amorphous In2O3, O atom (bonded to 3 In at 2.08 to 2.12 Å), defect-free, melt-quenched sample 4
functional: LAK on r2SCAN geometries
remark: such values missed their lab check; a learned potential made the glass
¹⁷O quadrupole coupling constant (C_Q): 2.38 MHz

BH2 adsorbed on Rh(111) precovered with 23.8 B per nm², 1.01 nm² cell
functional: rev-vdW-DF2
remark: the surface itself rearranges; the layer rearranges into a lower form than its reference; an adsorbed state may be short-lived; the layer has a lower arrangement that the search missed
net Bader charge of the adsorbate: -0.31 e
ΔΦ (after minus before adsorption): -0.15 eV
maximum harmonic vibrational wavenumber of the adsorbate: 2543 cm⁻¹

a-InGaZnO4 (cooling rate 3 K/ps), Zn atom (bonded to 4 O; 3.40 Å from the defect) at an O vacancy holding one H (charge -1; as H on metal; the missing O was bonded to 2 In, 1 Ga and 1 Zn; nearest metals In at 1.3 Å, In at 2.1 Å, Ga at 2.3 Å, Zn at 2.7 Å and Ga at 3.4 Å)
functional: LAK on r2SCAN geometries
remark: such values missed their lab check; a learned potential made the glass; metals trap two of the electrons, and in HSE06 such forms are almost never as stable as charge +1
C_Q (e²qQ/h) of ⁶⁷Zn: 22.4 MHz

an O vacancy in amorphous In-Ga-Zn oxide (In:Ga:Zn = 1:1:2), 162-atom sample no. 2
functional: DD-PBE0 + transition-state theory with r2SCAN prefactors
remark: a learned potential made the glass; not checked against measurements
Arrhenius Ea of defect diffusivity D, charge +2, 100–400 °C: 1.40 eV
base-10 logarithm of the diffusivity prefactor D0 in cm²/s in the +2 charge state, 100–400 °C: -1.1

free-standing monolayer phosphorene
functional: r2SCAN+rVV10 with spin–orbit coupling
remark: such values missed their lab check
energy of the top of the valence band, referenced to the vacuum level: -5.20 eV

individual W atom on the (111) surface of Pt
functional: transition-state theory on RPBE with r2SCAN+rVV10's prefactor
remark: the same calculation in r2SCAN+rVV10 missed its lab check on barriers; the prefactor is assumed, and may be tenfold off
rate constant kex(25 °C) per path for exchange with a surface atom: 0.012 s⁻¹
rate constant kex(100 °C) per path for exchange with a surface atom: 10 s⁻¹
rate constant kex(250 °C) per path for exchange with a surface atom: 22000 s⁻¹
rate constant kex(400 °C) per path for exchange with a surface atom: 1.6e+06 s⁻¹

amorphous 1:1:4 indium-gallium-zinc oxide, Zn atom (bonded to 3 O and 1 H; to 4 O without the defect; 1.69 Å from the defect) at an O vacancy holding two H (charge +2; as one H on metal and a hydroxyl; the missing O was bonded to 1 In and 3 Zn; nearest metals Zn at 1.9 Å, Zn at 2.0 Å, Zn at 2.4 Å, In at 2.6 Å and Ga at 3.1 Å)
functional: LAK on r2SCAN geometries
remark: such values missed their lab check; a learned potential made the glass
C_Q (e²qQ/h) of ⁶⁷Zn: 21.1 MHz

Al_Ga-H complex near the a-Al2O3/a-InGaZnO4 interface, 0.4 Å into the a-InGaZnO4 from interface 1
functional: HISS
remark: one site in one model; not checked against measurements
ΔE_pass relative to H2 molecules, EF at mid-gap of a-InGaZnO4 (negative = exothermic): -2.50 eV

one additional In atom in an amorphous SiOₓ network with x = 1.5, charge: +1, configurational average over supercells
functional: DD-PBE0 on r2SCAN geometries
remark: not checked against measurements; the glass is a bond-switching model
energy barrier to migrate 10 Å from the most stable site: 1.48 eV

corundum-type Ga2O3, substitutional Cu on the Ga site (CuGa)
functional: DD-RSH-CAM
remark: less sure for a partly filled d or f shell; the host's gap may be too wide; this method missed its lab check
(+1/0) defect level above the top of the valence band: 1.49 eV
(+1/0) defect level below the bottom of the conduction band: 4.41 eV
(0/−1) defect level above the top of the valence band: 2.56 eV
(0/−1) defect level below the bottom of the conduction band: 3.35 eV

perovskite SrTiO3 with 1 Zr for Ti in 4 formula units, (001) film clamped to the lattice of SrRuO3, space group P1, pseudocubic axes a ≤ b
functional: PBEsol
remark: not checked against measurements; functionals give different space groups; for one orientation of the dopants
length of lattice vector a: 3.900 Å
unit-cell dimension b: 3.900 Å
cell parameter along the c axis: 4.014 Å
V/Z: 61.05 Å3
average bond angle at the anions bridging octahedra: 167.7 degrees

gas-phase dissociation Rh(EtCp)(CO)⁺ → Rh(EtCp)⁺ + CO
functional: ωB97M-V//ωB97X-D3(BJ)
remark: not checked against measurements
dissociation energy D_0: 1.53 eV

wurtzite AlN, substitutional Ir on the Al site (IrAl), ground-state configuration in each charge state
functional: r²SCAN
remark: not checked against measurements
lowest principal value of the defect elastic dipole, q = +1, Fermi energy at the valence-band maximum (expansion positive): 2.6 eV
second-largest principal value of the elastic dipole tensor Pij at q = +1 with the Fermi level at the valence band edge (positive sign for expansion): 6.5 eV
elastic dipole tensor, max. principal value (q = +1, EF at VBM, > 0 for expansion): 9.1 eV

bare Au(111) surface, ordered monolayer of the phosphonic acid C18H39O3P (R-PO(OH)2 → RPO3H* + ½ H2, R = octadecyl)
functional: optB88-vdW on rev-vdW-DF2 geometries
remark: this kind of calculation missed its lab check; without the herringbone reconstruction
most favourable monolayer density in terms of energy per molecule (of 3.43, 3.92 and 4.58): 4.58 molecules/nm²

the reaction HCHO* → CH2* + O* on Al-terminated RuAl(100)
functional: harmonic transition-state theory on RPBE//rev-vdW-DF2
log10 of the rate constant of the forward reaction in s⁻¹ at 200 °C: 3.4
log10 of the rate constant of the forward reaction in s⁻¹ at 300 °C: 5.1
log10 of the rate constant of the forward reaction in s⁻¹ at 400 °C: 6.3
log10 of the backward rate constant in site⁻¹ s⁻¹ at 300 °C and unit coverages: 0.8
log10 of the reaction probability per incident gas molecule at 300 °C: -0.2

gaseous CuCl2, name: copper dichloride
functional: ωB97X-D3(BJ)
vibrational wavenumber in the harmonic approximation (mode 1 out of 4, lowest first): 43 cm⁻¹
vibrational wavenumber in the harmonic approximation (mode 2 out of 4, lowest first): 116 cm⁻¹
vibrational wavenumber in the harmonic approximation (mode 3 out of 4, lowest first): 359 cm⁻¹
vibrational wavenumber in the harmonic approximation (mode 4 out of 4, lowest first): 507 cm⁻¹